Calculated properties

When the etch step *RhCl + *Cl → RhCl2(g) (the Rh is an adatom, and takes Cl from the terrace) on (111) surface of rhodium carrying 4.0 Cl per nm² on the terrace (0.99 nm² cell) is calculated with RPBE//r2SCAN+rVV10 (remark: not checked against measurements; its electronic state is in doubt; r2SCAN+rVV10's magnetism here may be an artefact), the reaction energy excluding product desorption is -0.30 eV and the ΔE_rxn with the product adsorbed in its lowest-energy form found is -0.54 eV.

We ran LAK on r2SCAN geometries on an O atom (neighbours Zn at 1.93 Å (which has 5 O), Zn at 1.97 Å (4 O), In at 2.13 Å (5 O), In at 2.17 Å (6 O); 2.39 Å from the defect) at interstitial H (charge 0; as H on metal; nearest metals Zn at 1.7 Å, In at 1.9 Å, In at 2.8 Å, Zn at 2.9 Å and Zn at 3.0 Å) in amorphous mixed oxide of indium, gallium and zinc in the atomic proportions 3:1:2 (remark: a learned potential made the glass; the structure isn't a minimum in HSE06; this form is never the stable one in HSE06) and found that its isotropic hyperfine interaction constant of the ¹⁷O nucleus is -30.6 MHz, its ¹⁷O hyperfine tensor eigenvalue closest to zero is -9.9 MHz, its principal value of A(¹⁷O) with the second-largest magnitude is -10.1 MHz and its ¹⁷O HFC tensor principal value of greatest magnitude is -71.8 MHz.

When a pair of neutral Cr and Ru atoms in vacuum (lowest electronic state found, relative to the separate atoms) is calculated with scalar-relativistic MP2 (remark: not checked against measurements; less sure, as one determinant describes the pair poorly; far from CCSD(T), as second order isn't enough), the pair interaction energy at an interatomic distance of 1.3 Å is 12.64 eV, the pair interaction energy at an interatomic distance of 1.4 Å is 4.159 eV, the pair interaction energy at an interatomic distance of 1.5 Å is -1.257 eV, the pair interaction energy at an interatomic distance of 1.6 Å is -4.147 eV and the pair interaction energy at an interatomic distance of 1.8 Å is -6.237 eV.

We ran ωB97X-D3(BJ) on the gas-phase reaction HfI4 + Si(NH2)(OSiH3)3 → Hf(NHSi(OSiH3)3)I3 + HI (second reactant: a molecular model of an amino group on oxide; surface modeled: silicon oxynitride) (remark: the new group bends back onto the metal, which a surface may not allow) and found that its new Hf–N bond length in the first product is 2.04 Å, its MBO(Hf–N) for the new bond in the first product is 1.07 and its q_Hirshfeld(Hf) in product 1 is 0.50 e.

We ran r2SCAN+rVV10 on tetragonal (P42/nmc) Hf0.5Zr0.5O2 with Dy on 6.25% of the cation sites and compensating vacancies on 1.56% of the O sites (stress-free, one quasi-random Hf15Zr15Dy2O63 cell) (remark: not checked against measurements) and found that its mean optical dielectric constant is 4.89.

We ran GGA-PBEsol on tetragonal (P42/nmc) ZrO2 with Gd on 6.25% of the cation sites and compensating vacancies on 1.56% of the O sites (clamped to the polar phase's (001) plane at -1% biaxial strain, in its own lowest orientation, one quasi-random Zr30Gd2O63 cell) (remark: the same calculation in r2SCAN+rVV10 missed its lab check) and found that its mean strain-clamped static permittivity, electronic plus ionic is 42.6, its out-of-plane static permittivity at fixed strain, fourfold axis in plane is 54.3, its lowest principal low-frequency permittivity at constant strain, electronic plus ionic is 22.2, its ε2^S (static, ε1^S ≤ ε2^S ≤ ε3^S, principal values) is 48.8 and its highest principal component of the static clamped-strain permittivity is 56.7.

When (ethylcyclopentadienyl)(pyrrolyl)ruthenium adsorbed on a full inhibitor layer of bis(dimethylamino)dimethylsilane (bound by SiMe2(NMe2)2 + H* → SiC4H12N* + C2H7N; 2.1 per nm²) on amorphous SiO2 with 4.1 OH/nm² (1.45 nm² cell) is calculated with transition-state theory on HSE06-D3(BJ)//r2SCAN+rVV10 (remark: not checked against measurements; one patch of a glass that a learned potential made; the slab has a lower form; with estimated vibrations), the Arrhenius Ea for molecular desorption at 250 °C is 0.61 eV, the decadic logarithm of the molecular desorption rate constant in s⁻¹ at 150 °C is 10.6, the decadic logarithm of the molecular desorption rate constant in s⁻¹ at 250 °C is 12.0 and the decadic logarithm of the molecular desorption rate constant in s⁻¹ at 350 °C is 13.0.

When a Ga atom (neighbours O at 1.81, 1.84 and 1.92 Å; H at 1.60 Å; nearest metal Ga at 2.93 Å; 1.6 Å from the defect) at an O vacancy holding two H (charge 0; as two H on metals; the missing O was bonded to 1 In and 2 Ga; nearest metals Ga at 1.8 Å, In at 2.1 Å, Ga at 2.9 Å, Ga at 3.0 Å and Ga at 3.3 Å) in non-crystalline In-Ga oxide of metal composition In:Ga = 1:1 is calculated with HSE06 on r2SCAN geometries (remark: such values missed their lab check; a learned potential made the glass; includes a lasting rearrangement of the glass), the ⁷¹Ga quadrupolar coupling constant C_Q is -18.1 MHz and the quadrupolar asymmetry parameter ηQ is 0.74.

When a parallel bilayer of MoS2 in AbA BcB stacking (sites lettered from the bottom, anions in capitals) is calculated with r2SCAN+rVV10, the interlayer spacing d (between the facing atomic planes) is 3.111 Å, the ΔV (top vacuum − bottom vacuum) is -54.0 mV, the interlayer shear phonon frequency with the layers treated as rigid is 21.1 cm^-1, the interlayer breathing mode frequency in the rigid-layer approximation is 35.9 cm^-1 and the energy spacing between the highest and second-highest valence bands at K is 58 meV.

We ran r²SCAN on a Si dangling bond (backed by two Si and one Ge) with added H near the interface of HfO2/SiO2 on Si0.75Ge0.25(001) strained to Si (0.5 Å into the Si0.75Ge0.25 from interface 1, the upper (001) face of Si0.75Ge0.25 against SiO2) (remark: one site in one model; a lower structure may be missing; the same calculation in HSE06 missed its lab check) and found that its final-minus-initial energy of the passivation reaction, exchanging atoms with molecular H2, at EF = Ev + Eg/2 of Si0.75Ge0.25 is -1.14 eV.

When one HF molecule in amorphous SiOCN with 11% H (modelled as Si40O40N18C10H14) (at one cell's lowest site, centred 2.18 Å from the nearest atom of the undisturbed glass, closest contact H to O 1.50 Å) is calculated with PBE0-D3(BJ) on r2SCAN+rVV10 geometries (remark: not checked against measurements; the glass is a bond-switching model; for the intact gas, which may also react with the glass), the solution energy E_sol (gas-phase reference, negative = bound) is -0.70 eV.

When an O atom (bonded to 1 Ga and 2 Zn at 1.83 to 1.91 Å) in amorphous InGaZnO4 (cooled at 270 K/ps) (defect-free, quenched sample 3) is calculated with r²SCAN (remark: such values missed their lab check; a learned potential made the glass), the ¹⁷O C_Q is 5.18 MHz and the quadrupolar asymmetry parameter ηQ is 0.58.